## pentasodium aluminate (Pmmn)
G0W0@r²SCAN results
calculated lowest direct energy gap at the G0W0 level including spin–orbit interaction: 5.49 eV
smallest vertical gap minus band gap by single-shot GW including spin-orbit effects: 0.00 eV

## SiC (P42/mnm)
G0W0@r²SCAN results
calculated lowest direct energy gap at the G0W0 level including spin–orbit interaction: 4.18 eV
smallest vertical gap minus band gap by single-shot GW including spin-orbit effects: 0.89 eV

## Al7LiAs6Se2 (Pmc21)
G0W0@r²SCAN (with r²SCAN's spin-orbit coupling added) results
calculated lowest direct energy gap at the G0W0 level including spin–orbit interaction: 2.95 eV
smallest vertical gap minus band gap by single-shot GW including spin-orbit effects: 0.07 eV

## CdLi2GeS4 (I-4)
G0W0@r²SCAN (with r²SCAN's spin-orbit coupling added) results
calculated lowest direct energy gap at the G0W0 level including spin–orbit interaction: 4.39 eV
smallest vertical gap minus band gap by single-shot GW including spin-orbit effects: 0.00 eV